First-principles data

## SrMnGe (P4/nmm), (100) surface, 6.0 Å film
GGA-PBEsol results
E_surf: 1.00 J/m²

## stannite Cu2CdSnS4 (I-42m), Ca substituting for Cu, 12.5% Ca
HSE results
remark: doubtful
calculated maximum bandgap in the neighbourhood of the Fermi energy: 0.950 eV
experiment: undoped Cu2CdSnS4 (I-42m): band gap 1.37 eV